Computed values

Within r²SCAN, ZrSnGe2 in Imma is found to have a computed energy band gap of 0.00 eV. Within HSE06, Mg3ZnS4 in P-43m is found to have a computed energy band gap of 4.10 eV.